Relaxed structures from a DFT study of Co on Ga's site at the threading edge (a-type) dislocation in GaN (P63mc)

They can include metastable forms and reference structures, such as a clean host or a free molecule. Learned potentials proposed many of the starting structures, and made any amorphous part.

The defect in the dipole's cell (CoGa339N340, net moment 4 μB), relaxed in r2SCAN:
680
Lattice="27.1054 0 -0.0001 1.511 27.6512 -0.0001 0 0 10.3674" pbc="T T T"
Ga 12.82 1.769 -0.001
Ga 26.247 1.753 0
Ga 2.555 1.934 0
Ga 9.427 1.946 -0.001
Ga 4.121 4.734 0.001
Ga 7.867 4.753 0.001
Ga 17.976 9.812 0.001
Ga 21.074 9.773 0.002
Ga 24.166 9.849 0.004
Ga 14.912 9.948 0.001
Ga 27.194 10.046 0.002
Ga 11.897 10.133 0.001
Ga 19.527 12.555 0
Ga 22.576 12.564 0.005
Ga 16.5 12.699 0
Ga 25.585 12.767 0.002
Ga 13.504 12.9 0
Ga 1.443 13.058 0.001
Ga 10.528 13.126 0.001
Ga 4.451 13.267 0
Ga 7.515 13.287 0
Co 21.038 15.258 0.008
Ga 18.063 15.43 0.002
Ga 24.008 15.471 0.004
Ga 15.083 15.668 0.001
Ga 26.976 15.769 0.003
Ga 12.082 15.865 0.003
Ga 2.893 15.974 0.003
Ga 9.048 16.016 0.003
Ga 5.968 16.056 0.002
Ga 16.734 18.421 0.004
Ga 25.321 18.478 0.005
Ga 13.702 18.608 0.004
Ga 1.266 18.684 0.005
Ga 10.625 18.748 0.004
Ga 4.375 18.796 0.003
Ga 7.506 18.816 0.003
Ga 18.85 21.112 0
Ga 23.206 21.13 -0.001
Ga 26.496 21.333 -0.001
Ga 12.34 21.448 0
Ga 2.652 21.488 0
Ga 9.118 21.542 0.001
Ga 5.891 21.557 0
Ga 21.03 23.698 0.005
Ga 17.527 23.897 0.004
Ga 24.542 23.913 0.004
Ga 14.144 24.077 0
Ga 27.946 24.1 0
Ga 4.195 24.242 0
Ga 10.809 24.227 -0.001
Ga 7.506 24.284 0
Ga 22.718 26.494 -0.001
Ga 15.941 26.662 0.001
Ga 26.138 26.665 0.001
Ga 2.441 26.841 0.001
Ga 12.554 26.838 0
Ga 5.834 26.992 -0.001
Ga 9.176 26.991 -0.001
N 17.978 9.817 1.946
N 21.078 9.778 1.946
N 24.171 9.857 1.947
N 14.907 9.957 1.948
N 11.878 10.148 1.946
N 27.211 10.054 1.945
N 3.035 10.377 1.925
N 8.943 10.42 1.926
N 5.988 10.651 1.902
N 19.527 12.559 1.934
N 22.576 12.577 1.938
N 16.505 12.708 1.941
N 25.582 12.775 1.942
N 13.51 12.919 1.945
N 1.436 13.068 1.939
N 10.534 13.138 1.94
N 4.438 13.294 1.931
N 7.527 13.316 1.931
N 21.048 15.288 1.925
N 18.052 15.43 1.934
N 24.026 15.472 1.934
N 15.086 15.688 1.945
N 26.974 15.784 1.943
N 12.089 15.882 1.944
N 2.886 15.991 1.941
N 9.058 16.033 1.942
N 5.97 16.07 1.942
N 19.576 18.107 1.91
N 22.488 18.126 1.906
N 16.695 18.442 1.941
N 25.363 18.498 1.94
N 13.686 18.623 1.946
N 1.284 18.696 1.945
N 4.382 18.802 1.947
N 7.51 18.822 1.947
N 10.623 18.759 1.947
N 18.589 21.154 1.929
N 23.464 21.175 1.928
N 15.492 21.301 1.949
N 26.578 21.342 1.949
N 19.521 1.532 1.964
N 16.192 1.589 1.965
N 22.857 1.574 1.965
N 12.818 1.747 1.964
N 26.25 1.725 1.964
N 2.559 1.909 1.967
N 9.422 1.925 1.968
N 5.995 2.087 1.974
N 17.881 4.279 1.96
N 21.164 4.264 1.96
N 24.472 4.334 1.961
N 14.586 4.373 1.961
N 0.73 4.494 1.964
N 11.242 4.536 1.964
N 4.168 4.707 1.972
N 7.818 4.726 1.973
N 19.524 7.01 1.954
N 22.734 7.03 1.954
N 16.323 7.076 1.955
N 25.956 7.143 1.955
N 13.121 7.215 1.956
N 2.093 7.36 1.953
N 9.892 7.414 1.954
N 5.212 7.796 1.952
N 6.781 7.808 1.953
N 12.316 21.449 1.953
N 2.677 21.483 1.953
N 9.114 21.538 1.954
N 5.898 21.551 1.954
N 21.03 23.639 1.981
N 17.513 23.885 1.969
N 24.556 23.899 1.968
N 14.137 24.063 1.961
N 27.954 24.08 1.961
N 4.197 24.223 1.961
N 10.808 24.211 1.961
N 7.506 24.268 1.961
N 19.35 26.461 1.97
N 22.713 26.461 1.97
N 15.94 26.638 1.966
N 26.14 26.636 1.965
N 2.442 26.813 1.964
N 12.554 26.815 1.964
N 5.83 26.967 1.966
N 9.18 26.968 1.966
Ga 19.915 19.934 2.493
Ga 22.141 19.95 2.491
Ga 17.85 0.674 2.591
Ga 21.192 0.672 2.591
Ga 14.472 0.827 2.592
Ga 24.585 0.823 2.592
Ga 0.887 0.999 2.594
Ga 11.085 1.004 2.593
Ga 4.307 1.17 2.591
Ga 7.68 1.172 2.591
Ga 16.217 3.439 2.591
Ga 19.52 3.381 2.592
Ga 22.83 3.422 2.592
Ga 12.881 3.589 2.592
Ga 26.185 3.564 2.592
Ga 2.483 3.75 2.597
Ga 9.499 3.769 2.596
Ga 5.995 3.966 2.597
Ga 17.908 6.123 2.592
Ga 21.135 6.107 2.592
Ga 14.686 6.218 2.592
Ga 24.374 6.176 2.592
Ga 0.529 6.331 2.592
Ga 11.449 6.378 2.591
Ga 3.819 6.531 2.593
Ga 8.175 6.554 2.594
Ga 19.52 8.848 2.594
Ga 16.402 8.918 2.595
Ga 22.65 8.867 2.596
Ga 25.758 8.979 2.597
Ga 13.324 9.059 2.596
Ga 1.701 9.186 2.598
Ga 10.292 9.248 2.597
Ga 4.611 9.553 2.591
Ga 7.379 9.571 2.59
Ga 17.98 11.65 2.592
Ga 21.058 11.607 2.593
Ga 24.134 11.687 2.596
Ga 14.946 11.801 2.594
Ga 27.153 11.896 2.594
Ga 11.947 11.999 2.593
Ga 3.008 12.198 2.593
Ga 8.974 12.242 2.593
Ga 5.988 12.407 2.593
Ga 19.518 14.374 2.586
Ga 22.583 14.392 2.593
Ga 16.502 14.54 2.591
Ga 25.585 14.606 2.593
Ga 13.527 14.767 2.592
Ga 1.438 14.899 2.594
Ga 10.531 14.97 2.593
Ga 4.447 15.099 2.595
Ga 7.508 15.12 2.595
Ga 21.041 17.086 2.57
Ga 18.059 17.248 2.587
Ga 24.013 17.288 2.588
Ga 15.132 17.534 2.592
Ga 26.936 17.619 2.594
Ga 12.116 17.72 2.593
Ga 2.86 17.814 2.594
Ga 5.952 17.891 2.594
Ga 9.053 17.857 2.594
Ga 16.983 20.264 2.587
Ga 25.08 20.313 2.588
Ga 13.859 20.455 2.587
Ga 28.22 20.519 2.588
Ga 4.306 20.629 2.59
Ga 10.692 20.589 2.589
Ga 7.504 20.651 2.591
Ga 19.159 22.912 2.592
Ga 22.904 22.93 2.592
Ga 15.763 23.12 2.585
Ga 26.315 23.156 2.586
Ga 2.56 23.311 2.588
Ga 12.434 23.28 2.588
Ga 5.864 23.384 2.59
Ga 9.144 23.372 2.589
Ga 21.031 25.545 2.588
Ga 17.599 25.719 2.591
Ga 24.471 25.731 2.591
Ga 14.206 25.897 2.591
Ga 27.884 25.911 2.591
Ga 4.167 26.062 2.591
Ga 7.505 26.111 2.59
Ga 10.837 26.052 2.59
N 17.912 6.127 4.546
N 21.128 6.113 4.546
N 14.71 6.217 4.545
N 24.349 6.181 4.545
N 0.448 6.322 4.542
N 11.534 6.365 4.542
N 3.562 6.489 4.522
N 8.438 6.51 4.523
N 19.516 8.843 4.539
N 16.404 8.907 4.539
N 22.644 8.862 4.539
N 13.342 9.043 4.538
N 25.742 8.968 4.537
N 1.663 9.166 4.533
N 10.334 9.224 4.534
N 4.539 9.538 4.503
N 7.454 9.556 4.503
N 17.969 11.632 4.531
N 21.058 11.594 4.532
N 24.141 11.672 4.535
N 14.939 11.784 4.536
N 27.158 11.881 4.535
N 11.943 11.979 4.537
N 3.004 12.192 4.525
N 8.98 12.235 4.525
N 5.99 12.371 4.513
N 19.499 14.348 4.519
N 22.593 14.367 4.523
N 16.494 14.528 4.53
N 25.591 14.596 4.532
N 13.518 14.748 4.537
N 1.444 14.889 4.533
N 10.524 14.959 4.534
N 4.453 15.083 4.53
N 7.5 15.104 4.53
N 21.038 17.015 4.489
N 18.083 17.246 4.515
N 23.991 17.287 4.516
N 15.149 17.519 4.537
N 26.92 17.61 4.536
N 12.12 17.709 4.54
N 2.855 17.806 4.538
N 9.049 17.848 4.539
N 5.948 17.885 4.538
N 20.246 19.859 4.541
N 21.815 19.869 4.54
N 17.134 20.252 4.545
N 24.933 20.304 4.544
N 13.906 20.452 4.548
N 28.176 20.52 4.547
N 4.292 20.634 4.546
N 10.703 20.59 4.547
N 7.502 20.655 4.546
N 17.846 0.698 4.558
N 21.195 0.698 4.558
N 14.471 0.851 4.556
N 24.584 0.851 4.556
N 0.886 1.028 4.558
N 11.085 1.028 4.558
N 4.312 1.204 4.562
N 7.676 1.204 4.562
N 19.519 3.396 4.553
N 22.828 3.442 4.553
N 16.217 3.454 4.553
N 12.889 3.603 4.553
N 26.177 3.584 4.553
N 2.47 3.765 4.561
N 9.513 3.78 4.561
N 5.996 4.026 4.574
N 19.208 22.939 4.564
N 22.858 22.958 4.563
N 15.784 23.13 4.556
N 26.295 23.17 4.555
N 2.553 23.33 4.552
N 12.44 23.293 4.553
N 5.861 23.4 4.551
N 9.144 23.386 4.551
N 21.031 25.578 4.565
N 17.604 25.74 4.559
N 24.466 25.755 4.559
N 14.208 25.919 4.556
N 27.881 25.939 4.556
N 4.169 26.09 4.557
N 7.505 26.133 4.555
N 10.834 26.077 4.557
Ga 4.885 7.714 5.087
Ga 7.111 7.73 5.088
Ga 16.189 1.613 5.182
Ga 19.52 1.554 5.182
Ga 22.859 1.603 5.183
Ga 12.82 1.769 5.183
Ga 26.247 1.753 5.183
Ga 2.555 1.934 5.183
Ga 9.427 1.946 5.183
Ga 5.995 2.12 5.181
Ga 17.881 4.293 5.181
Ga 21.162 4.28 5.182
Ga 14.592 4.386 5.18
Ga 24.465 4.353 5.18
Ga 0.71 4.508 5.178
Ga 11.263 4.546 5.178
Ga 4.121 4.734 5.185
Ga 7.867 4.753 5.185
Ga 19.522 7.014 5.182
Ga 22.72 7.035 5.182
Ga 16.334 7.077 5.181
Ga 25.911 7.145 5.181
Ga 13.167 7.212 5.179
Ga 1.946 7.352 5.18
Ga 10.043 7.402 5.18
Ga 17.974 9.809 5.185
Ga 21.075 9.773 5.185
Ga 24.166 9.85 5.187
Ga 14.911 9.947 5.184
Ga 27.195 10.045 5.186
Ga 11.896 10.133 5.185
Ga 3.013 10.375 5.18
Ga 8.969 10.417 5.18
Ga 5.99 10.575 5.168
Ga 19.52 12.544 5.183
Ga 22.581 12.564 5.189
Ga 16.498 12.696 5.184
Ga 25.589 12.765 5.187
Ga 13.503 12.899 5.184
Ga 1.444 13.058 5.184
Ga 10.528 13.126 5.184
Ga 4.452 13.267 5.184
Ga 7.515 13.287 5.184
Ga 21.04 15.256 5.175
Ga 18.054 15.424 5.18
Ga 24.019 15.466 5.186
Ga 15.081 15.667 5.185
Ga 26.98 15.768 5.186
Ga 12.082 15.865 5.186
Ga 2.895 15.974 5.187
Ga 9.048 16.016 5.187
Ga 5.969 16.057 5.186
Ga 19.648 18.095 5.176
Ga 22.415 18.112 5.177
Ga 16.735 18.419 5.188
Ga 25.325 18.478 5.189
Ga 13.703 18.607 5.187
Ga 1.268 18.684 5.188
Ga 10.625 18.748 5.187
Ga 4.376 18.796 5.187
Ga 7.507 18.816 5.187
Ga 18.851 21.112 5.184
Ga 23.207 21.134 5.183
Ga 15.577 21.288 5.182
Ga 26.497 21.333 5.183
Ga 12.34 21.448 5.183
Ga 2.652 21.488 5.184
Ga 9.118 21.542 5.184
Ga 5.891 21.557 5.184
Ga 21.031 23.699 5.188
Ga 17.527 23.897 5.188
Ga 24.543 23.914 5.188
Ga 14.145 24.077 5.183
Ga 27.946 24.1 5.184
Ga 4.195 24.242 5.183
Ga 10.809 24.227 5.183
Ga 7.506 24.284 5.183
Ga 19.345 26.493 5.182
Ga 22.718 26.495 5.182
Ga 15.941 26.662 5.185
Ga 26.138 26.665 5.185
Ga 2.441 26.841 5.184
Ga 12.554 26.838 5.184
Ga 5.834 26.992 5.183
Ga 9.176 26.991 5.183
N 19.521 1.532 7.147
N 16.192 1.589 7.149
N 22.857 1.574 7.148
N 12.818 1.747 7.148
N 26.25 1.725 7.148
N 17.881 4.279 7.143
N 21.164 4.264 7.143
N 24.472 4.335 7.145
N 14.586 4.373 7.145
N 0.73 4.494 7.147
N 11.242 4.536 7.148
N 19.524 7.01 7.138
N 22.734 7.03 7.138
N 16.323 7.076 7.138
N 25.955 7.144 7.139
N 13.121 7.215 7.14
N 2.093 7.36 7.137
N 9.892 7.414 7.138
N 5.212 7.796 7.136
N 6.781 7.808 7.137
N 17.978 9.818 7.13
N 21.078 9.779 7.129
N 24.171 9.859 7.13
N 14.907 9.958 7.132
N 11.878 10.147 7.13
N 27.211 10.055 7.129
N 3.035 10.377 7.109
N 8.943 10.42 7.109
N 5.988 10.651 7.085
N 19.528 12.56 7.117
N 22.573 12.583 7.123
N 16.505 12.709 7.126
N 25.581 12.777 7.126
N 13.51 12.919 7.129
N 1.435 13.068 7.123
N 10.534 13.138 7.123
N 4.438 13.294 7.115
N 7.527 13.316 7.115
N 21.039 15.292 7.093
N 18.048 15.432 7.112
N 24.02 15.473 7.118
N 15.085 15.687 7.129
N 26.972 15.783 7.127
N 12.089 15.882 7.128
N 2.885 15.991 7.125
N 9.058 16.033 7.126
N 5.969 16.07 7.125
N 19.572 18.11 7.089
N 22.488 18.128 7.089
N 16.693 18.443 7.124
N 25.363 18.498 7.124
N 13.685 18.623 7.129
N 1.283 18.696 7.129
N 4.382 18.802 7.131
N 7.51 18.822 7.131
N 10.623 18.759 7.131
N 18.588 21.155 7.113
N 23.463 21.175 7.113
N 15.492 21.301 7.133
N 26.578 21.342 7.133
N 12.316 21.449 7.136
N 2.677 21.483 7.136
N 9.114 21.538 7.138
N 5.897 21.551 7.138
N 14.137 24.063 7.145
N 27.954 24.08 7.145
N 4.197 24.223 7.144
N 10.808 24.211 7.144
N 7.506 24.268 7.144
N 15.94 26.638 7.149
N 26.139 26.636 7.149
N 2.442 26.813 7.148
N 12.554 26.815 7.148
N 2.559 1.909 7.151
N 9.422 1.925 7.151
N 5.994 2.087 7.158
N 4.168 4.707 7.156
N 7.818 4.726 7.157
N 21.03 23.639 7.164
N 17.513 23.886 7.152
N 24.556 23.899 7.152
N 19.35 26.462 7.154
N 22.713 26.461 7.153
N 5.83 26.967 7.15
N 9.18 26.968 7.15
Ga 21.037 17.087 7.747
Ga 19.914 19.934 7.677
Ga 22.14 19.95 7.676
Ga 17.85 0.674 7.774
Ga 21.192 0.672 7.775
Ga 14.472 0.828 7.776
Ga 24.585 0.823 7.776
Ga 0.887 0.999 7.777
Ga 11.085 1.004 7.777
Ga 4.307 1.17 7.775
Ga 7.68 1.172 7.775
Ga 16.217 3.439 7.775
Ga 19.52 3.381 7.775
Ga 22.83 3.422 7.775
Ga 12.881 3.589 7.776
Ga 26.185 3.564 7.776
Ga 2.483 3.75 7.78
Ga 9.499 3.769 7.78
Ga 5.995 3.966 7.781
Ga 17.908 6.123 7.776
Ga 21.135 6.107 7.776
Ga 14.686 6.218 7.775
Ga 24.374 6.176 7.776
Ga 0.529 6.331 7.775
Ga 11.449 6.378 7.775
Ga 3.819 6.531 7.776
Ga 8.175 6.554 7.778
Ga 19.519 8.849 7.778
Ga 16.402 8.918 7.779
Ga 22.65 8.868 7.779
Ga 25.757 8.98 7.781
Ga 13.325 9.059 7.78
Ga 1.7 9.187 7.782
Ga 10.292 9.248 7.781
Ga 4.611 9.553 7.774
Ga 7.378 9.571 7.774
Ga 21.057 11.607 7.777
Ga 17.981 11.652 7.778
Ga 24.131 11.691 7.781
Ga 14.947 11.802 7.778
Ga 27.151 11.897 7.778
Ga 11.947 11.999 7.777
Ga 3.007 12.198 7.777
Ga 8.974 12.242 7.777
Ga 5.988 12.407 7.776
Ga 19.515 14.379 7.766
Ga 22.57 14.4 7.779
Ga 16.503 14.542 7.777
Ga 25.58 14.607 7.779
Ga 13.526 14.767 7.776
Ga 1.436 14.899 7.777
Ga 10.53 14.97 7.777
Ga 4.446 15.099 7.779
Ga 7.507 15.12 7.778
Ga 18.058 17.249 7.769
Ga 24.012 17.29 7.77
Ga 15.131 17.534 7.776
Ga 26.936 17.619 7.778
Ga 12.116 17.72 7.776
Ga 2.86 17.813 7.778
Ga 5.952 17.891 7.778
Ga 9.052 17.857 7.777
Ga 16.983 20.264 7.771
Ga 25.079 20.313 7.771
Ga 13.859 20.455 7.77
Ga 28.22 20.519 7.772
Ga 4.306 20.629 7.774
Ga 10.692 20.589 7.773
Ga 7.504 20.651 7.774
Ga 19.159 22.913 7.776
Ga 22.904 22.93 7.775
Ga 15.763 23.121 7.769
Ga 26.315 23.156 7.77
Ga 2.56 23.311 7.772
Ga 12.434 23.28 7.771
Ga 5.864 23.384 7.773
Ga 9.144 23.372 7.773
Ga 21.031 25.545 7.772
Ga 17.599 25.72 7.774
Ga 24.471 25.731 7.775
Ga 14.206 25.897 7.775
Ga 27.884 25.911 7.775
Ga 4.166 26.062 7.774
Ga 7.505 26.111 7.774
Ga 10.837 26.052 7.774
N 17.846 0.698 9.742
N 21.195 0.698 9.742
N 14.471 0.851 9.74
N 24.584 0.851 9.74
N 0.886 1.028 9.741
N 11.086 1.028 9.741
N 4.312 1.204 9.746
N 7.676 1.204 9.746
N 19.519 3.396 9.736
N 22.828 3.442 9.736
N 16.217 3.455 9.736
N 12.889 3.603 9.737
N 26.177 3.584 9.737
N 2.47 3.765 9.745
N 9.513 3.78 9.745
N 17.912 6.128 9.729
N 21.128 6.113 9.729
N 14.711 6.218 9.728
N 24.349 6.181 9.729
N 0.448 6.322 9.725
N 11.534 6.365 9.726
N 3.562 6.49 9.706
N 8.438 6.511 9.707
N 19.516 8.843 9.722
N 16.405 8.909 9.722
N 22.644 8.862 9.723
N 13.342 9.044 9.722
N 25.742 8.968 9.721
N 1.662 9.167 9.717
N 10.334 9.224 9.718
N 4.539 9.539 9.687
N 7.454 9.556 9.687
N 17.974 11.638 9.717
N 21.056 11.593 9.715
N 24.14 11.671 9.719
N 14.942 11.786 9.72
N 27.156 11.882 9.719
N 11.944 11.979 9.721
N 3.003 12.193 9.708
N 8.98 12.235 9.709
N 5.989 12.372 9.697
N 19.496 14.36 9.691
N 22.591 14.364 9.713
N 16.497 14.532 9.716
N 25.585 14.599 9.717
N 13.519 14.748 9.721
N 1.442 14.889 9.717
N 10.524 14.959 9.718
N 4.452 15.083 9.713
N 7.5 15.104 9.714
N 21.023 17 9.661
N 18.081 17.249 9.698
N 23.984 17.29 9.699
N 15.148 17.52 9.721
N 26.916 17.611 9.72
N 12.12 17.709 9.723
N 2.854 17.806 9.722
N 9.049 17.848 9.722
N 5.948 17.885 9.722
N 20.242 19.856 9.725
N 21.81 19.861 9.726
N 17.132 20.253 9.728
N 24.932 20.304 9.728
N 13.905 20.452 9.731
N 28.175 20.52 9.73
N 4.292 20.634 9.73
N 10.703 20.59 9.73
N 7.502 20.655 9.73
N 19.207 22.939 9.748
N 22.857 22.955 9.747
N 15.783 23.131 9.739
N 26.295 23.17 9.739
N 2.553 23.329 9.736
N 12.44 23.294 9.736
N 5.861 23.4 9.735
N 9.144 23.386 9.735
N 21.031 25.578 9.749
N 17.604 25.74 9.743
N 24.466 25.754 9.742
N 14.208 25.919 9.74
N 27.881 25.939 9.74
N 4.169 26.09 9.74
N 7.505 26.133 9.739
N 10.834 26.077 9.74
N 5.996 4.026 9.757
Ga 4.885 7.714 10.27
Ga 7.111 7.73 10.271
Ga 16.189 1.613 10.366
Ga 19.52 1.554 10.366
Ga 22.859 1.602 10.366
Ga 5.995 2.12 10.364
Ga 17.881 4.293 10.365
Ga 21.162 4.28 10.365
Ga 14.592 4.387 10.363
Ga 24.465 4.353 10.364
Ga 0.71 4.508 10.362
Ga 11.263 4.546 10.361
Ga 19.522 7.014 10.366
Ga 22.72 7.035 10.366
Ga 16.335 7.078 10.365
Ga 25.911 7.145 10.364
Ga 13.167 7.212 10.363
Ga 1.946 7.352 10.364
Ga 10.043 7.402 10.364
Ga 3.013 10.376 10.364
Ga 8.969 10.417 10.364
Ga 5.99 10.575 10.352
Ga 19.645 18.092 10.366
Ga 22.405 18.102 10.365
Ga 15.576 21.289 10.366
Ga 19.345 26.493 10.366
